DFT results

C-type yttria, Va_O–Zr_Y, charge 0, spin 1/2, on the Y site with 6 O at a mean 2.28 Å, about C1 symmetry, nucleus: Y with 5 O at 2.26 to 2.32 Å, 3.75 Å from the atom with the most spin by r2SCAN on HSE06 geometries (remark: the isotropic part lacks core polarization) => ⁸⁹Y Fermi contact coupling a_iso -71.2 MHz, anisotropic ⁸⁹Y hyperfine parameter b (A∥ = a + 2b) -4.28 MHz